According to HSE06 + SOC, Ba4BiPO (I4mm) has a undoped conductivity over relaxation time (300 K) of 1.6e-06 ×10¹⁸ per Ω m s.
At the HSE06 + SOC level, As₂SeS₂ (P2₁/c) shows a undoped conductivity over relaxation time (second, 900 K) of 8.9e-05 ×10¹⁸ per Ω m s and a undoped conductivity over relaxation time (third, 900 K) of 6.7e-05 ×10¹⁸ per Ω m s.
At the HSE06 + SOC level, BaLaAuSe₂S (Cmcm) shows a undoped conductivity over relaxation time (900 K) of 1.1e-05 ×10¹⁸ per Ω m s.
At the r²SCAN + SOC level, LaCuOS (P4/nmm) shows a undoped conductivity over relaxation time (900 K) of 5.5e-05 ×10¹⁸ per Ω m s.
According to r²SCAN + SOC, MoSeS (P-6m2) (remark: The undoped crystal's own electrons and holes change the coefficient by 10 μV/K or more up to 10¹⁸ per cm³ at 600 K and up to 10¹⁹ at 900 K, and the second set's often at heavier doping and lower temperature too. Those values hang on the gap, and on giving electrons and holes the same relaxation time. r2SCAN usually makes a gap too narrow. HSE06 gives these bands a gap of 0.97 eV) has a undoped conductivity over relaxation time (300 K) of 1.1e-05 ×10¹⁸ per Ω m s.
According to HSE06 + SOC, AgPdRhO₄ (Imma) has a undoped conductivity over relaxation time (600 K) of 8.5e-05 ×10¹⁸ per Ω m s and a undoped conductivity over relaxation time (900 K) of 0.0078 ×10¹⁸ per Ω m s.
At the HSE06 + SOC level, Ba₂CaBi₂ (Cmc2₁) shows a undoped conductivity over relaxation time (a, 600 K) of 0.00066 ×10¹⁸ per Ω m s, a undoped conductivity over relaxation time (a, 900 K) of 0.027 ×10¹⁸ per Ω m s, a undoped conductivity over relaxation time (b, 600 K) of 0.00018 ×10¹⁸ per Ω m s, a undoped conductivity over relaxation time (b, 900 K) of 0.0075 ×10¹⁸ per Ω m s, a undoped conductivity over relaxation time (c, 600 K) of 0.00031 ×10¹⁸ per Ω m s and a undoped conductivity over relaxation time (c, 900 K) of 0.012 ×10¹⁸ per Ω m s.
According to HSE06 + SOC, CaAuP (P63/mmc) has a undoped conductivity over relaxation time (300 K) of 4.3 ×10¹⁸ per Ω m s, a undoped conductivity over relaxation time (600 K) of 7.2 ×10¹⁸ per Ω m s and a undoped conductivity over relaxation time (900 K) of 12 ×10¹⁸ per Ω m s.
At the HSE06 + SOC level, SrCd₂P₂ (P-3m1) shows a undoped conductivity over relaxation time (a, 900 K) of 0.00061 ×10¹⁸ per Ω m s and a undoped conductivity over relaxation time (c, 900 K) of 0.00033 ×10¹⁸ per Ω m s.